First-principles data

unsupported 6-cation-layer HfO2 (110) slab cleaved from the tetragonal P42/nmc phase, indexing cell 3.6 Å × 3.6 Å × 5.2 Å, O-to-NH substitution density of 1 per 26 Å² per side
functional: one-shot HSE06 on r²SCAN+rVV10 orbitals and geometries
remark: not checked against measurements; the film left that phase as it relaxed, and what it became depends on the search
area-normalized excess energy ΔE/2A (average of both faces, relative to the crystal and free NH3 and H2O at 0 K): 1.875 J m⁻²
E_form referenced to monoclinic P21/c bulk and free molecular NH3 and H2O at 0 K: 662.6 meV per cation